AuGe₃₂Si₃₁(110) surface (P4̄3m)
functional: r2SCAN
specific surface energy: 1.34 J/m^2

MgPdZn(021) surface (Cmcm)
functional: r2SCAN
electron work function: 3.88 eV

MgAl₂SiN₄(210) surface (Pmn2₁)
functional: r2SCAN
specific surface energy: 2.34 J/m^2

Nb₅Te₄ (I4/m)
functional: LDA
ρ: 8.60 g/cm^3
decomposition energy (negative if stable): -5 meV atom⁻¹
total density of states (TDOS) at EF: 0.58 per eV per atom